Calculated properties

AlInSeTe [P3m1], +1.6% biaxial strain in (0001), no Poisson relaxation by rev-vdW-DF2 → ⟨d$_{NN}$⟩ 2.678 Å, shortest Se–neighbor distance in the first coordination shell 2.583 Å, largest Se–ligand distance in the first coordination shell 2.695 Å
InTe, sheet by PBEsol → ionisation energy 5.5 eV